{"compound": "β-Si3N4(0001) with 6.0 NH2 and 6.0 NH per nm²", "system": "reaction Ga-N-H* + SiH2Cl2 → Ga-N-SiH2Cl* + HCl (next cycle's ligand exchange; following N-H* + GaMe3 → N-GaMe2* + CH4 and then N-GaMe2* + NH3 → N-GaMe(NH2)* + CH4 and then N-GaMe(NH2)* + NH3 → N-Ga(NH2)2* + CH4; the grafted Ga is bonded to one N and one NH2 of the surface), 1.50 nm² cell", "method": "r²SCAN+rVV10", "position of the slab's highest filled level on the vacuum scale prior to the reaction step [eV]": -4.49, "vacuum-referenced LUMO level of the slab prior to the reaction [eV]": -0.75, "slab HOMO energy vs. vacuum after reaction (any gas-phase product removed) [eV]": -4.97, "post-reaction slab LUMO (vs. vacuum, any volatile product removed) [eV]": -0.99}
{"compound": "H-passivated Si(110) with a single H on every outermost Si atom", "system": "reaction Si-H* + InMe3 → Si-InMe2* + CH4 (ligand exchange on a hydrogen-ended surface), 1.25 nm² supercell", "method": "r²SCAN+rVV10", "remark": "its k-points omit Γ, so the gap may be too wide", "position of the slab's highest filled level on the vacuum scale prior to the reaction step [eV]": -5.31, "vacuum-referenced LUMO level of the slab prior to the reaction [eV]": -3.23, "slab HOMO energy vs. vacuum after reaction (any gas-phase product removed) [eV]": -5.16}
{"compound": "(101) surface of α-cristobalite SiO2 with 4.9 Q³ silanols per nm²", "system": "reaction O-Ge(OEt)3* + Te(SiMe3)2 → O-Ge(OEt)2(Te(SiMe3))* + SiMe3(OEt) (ligand swap with a co-reactant; following O-H* + Ge(OEt)4 → O-Ge(OEt)3* + EtOH; the grafted Ge is bonded to one O of the surface), 1.63 nm² supercell", "method": "r²SCAN+rVV10", "slab HOMO energy vs. vacuum after reaction (any gas-phase product removed) [eV]": -5.60, "post-reaction slab LUMO (vs. vacuum, any volatile product removed) [eV]": -1.60, "net change over the step in the simulation cell's out-of-plane dipole (positive outwards, initial surface to final surface, any gas-phase product removed) [e Å]": 0.54}
{"compound": "Ge(111), with one H on each top Ge atom", "system": "etch step (*Ge)GeH2(OH) + HF(g) → *GeH + GeH2F(OH)(g) (HF breaking the last Ge-Ge back bond), 1.25 nm² cell", "method": "r²SCAN+rVV10", "remark": "its k-points omit Γ, so the gap may be too wide", "vacuum-referenced highest occupied eigenvalue of the slab prior to the step [eV]": -4.89, "E_LUMO − E_vac of the slab before reaction [eV]": -3.41, "slab HOMO energy vs. vacuum after reaction, with any gas-phase product removed [eV]": -4.69}
{"compound": "monoclinic ZrO2(-111), bare", "system": "reaction ZnEt2 → ZnEt* + Et* (dissociative adsorption), 1.33 nm² supercell", "method": "r²SCAN+rVV10", "position of the slab's highest filled level on the vacuum scale prior to the reaction step [eV]": -6.88, "vacuum-referenced LUMO level of the slab prior to the reaction [eV]": -2.72, "change in the outward cell dipole on forming the adsorbed products, relative to the surface before the step [e Å]": 0.07}
{"compound": "Si0.5Ge0.5(100)-(2×1), with one F on each dimer atom", "system": "etch step (*Ge)(*GeF)(*Si)SiF + H(g) → (*GeF)(*Si)SiHF + *Ge• (H• breaking the Si-Ge back bond, from the Si side), at a site with one Si that starts bonded to F at 1.59, Si at 2.35, Ge at 2.39 and Ge at 2.47 Å, whose 2.39 Å bond breaks, 1.22 nm² cell", "method": "r²SCAN+rVV10", "remark": "its k-points omit Γ, so the gap may be too wide; one random arrangement of the alloy", "vacuum-referenced highest occupied eigenvalue of the slab prior to the step [eV]": -7.05, "E_LUMO − E_vac of the slab before reaction [eV]": -5.64}
{"compound": "clean InP(110)", "system": "reaction Ga(C2H5)3(g) → Ga(C2H5)2* + C2H5* (dissociative adsorption; Ga(C2H5)2 goes to the P atom and C2H5 to the In atom) at two bonded surface atoms (bare In and bare P), 1.47 nm² cell", "method": "r²SCAN+rVV10", "remark": "its k-points omit Γ, so the gap may be too wide", "position of the slab's highest filled level on the vacuum scale prior to the reaction step [eV]": -5.61, "vacuum-referenced LUMO level of the slab prior to the reaction [eV]": -3.66}
{"compound": "AlN(10-10) surface with one OH bonded to each topmost Al atom and one H to each topmost N atom", "system": "reaction O-H* + ZnEt2 → O-ZnEt* + C2H6 (first ligand exchange), 0.93 nm² supercell", "method": "r²SCAN+rVV10", "position of the slab's highest filled level on the vacuum scale prior to the reaction step [eV]": -6.95, "vacuum-referenced LUMO level of the slab prior to the reaction [eV]": -1.86, "outward dipole moment of the cell at the transition state relative to the unreacted surface [e Å]": -0.05}
{"compound": "hydroxylated β-phase Ga2O3(010) surface, with terminal and bridging OH densities of 5.8 and 5.8 nm⁻²", "system": "reaction O-H* + SiH3(NiPr2) → O-SiH3* + HNiPr2 (first ligand exchange), 1.37 nm² supercell", "method": "r²SCAN+rVV10", "remark": "other bonds change too", "slab HOMO energy vs. vacuum after reaction (any gas-phase product removed) [eV]": -6.95, "post-reaction slab LUMO (vs. vacuum, any volatile product removed) [eV]": -3.55, "net change over the step in the simulation cell's out-of-plane dipole (positive outwards, initial surface to final surface, any gas-phase product removed) [e Å]": -0.04}
{"compound": "amorphous InGaZnO4 with 6.9 OH per nm²", "system": "reaction O-H* + InEt3 → O-InEt2* + C2H6 (first ligand exchange), 1.16 nm² cell", "method": "r²SCAN+rVV10", "remark": "one patch of a glass that a learned potential made", "slab HOMO energy vs. vacuum after reaction (any gas-phase product removed) [eV]": -5.68, "post-reaction slab LUMO (vs. vacuum, any volatile product removed) [eV]": -3.84, "net change over the step in the simulation cell's out-of-plane dipole (positive outwards, initial surface to final surface, any gas-phase product removed) [e Å]": 0.10}
{"compound": "bare wurtzite ZnO(10-10)", "system": "reaction SiCl4 → SiCl3* + Cl* (dissociative adsorption), 1.34 nm² supercell", "method": "r²SCAN+rVV10", "position of the slab's highest filled level on the vacuum scale prior to the reaction step [eV]": -5.91, "vacuum-referenced LUMO level of the slab prior to the reaction [eV]": -4.68, "change in the outward cell dipole on forming the adsorbed products, relative to the surface before the step [e Å]": -0.05}